* Co7Ni2Cu [P3m1, no. 156]: DFT-PBEsol formation energy 0.02 eV per atom
* Zr2AuGe2 [P4/mbm], (100) surface, 6.8 Å film: r²SCAN+SOC work function 3.43 eV
* TiRhCu2 [I4/mmm, no. 139], titanium-site hafnium (HfTi), site fraction 1/9: optB88-vdW (remark: doubtful: it includes the strain energy of another functional's geometry) substitution energy -0.22 eV
* BaCuSbSe3 [P-1, no. 2], antimony-site cadmium (CdSb), site fraction 1/6: DFT-HSE06 (remark: doubtful: it includes the strain energy of another functional's geometry) substitution energy -0.56 eV
* CaNiPt3O8 [R-3m, no. 166], neutral missing oxygen atom (VO) (next to 1 Ni and 2 Pt), cell size N_atoms = 26: DFT-PBEsol net spin moment of the cell 4 μB, largest spin moment on one atom 1.580 μB
* NaCl-type plutonium monotelluride, (110) slab, film thickness 6.5 Å: PBEsol+SOC density of states within about 0.2 eV of the Fermi level 3.636 states/eV per atom, largest spin moment on one atom 5.308 μB, largest orbital moment on one atom, in size 2.468 μB
* dihafnium sulfide [P63/mmc, no. 194], hafnium-site manganese (MnHf), site fraction 1/16: DFT-r2SCAN substitution energy 0.94 eV
* SnSi4Ge4C [P1, no. 1]: PBE0 volume 19.9 Å³ per atom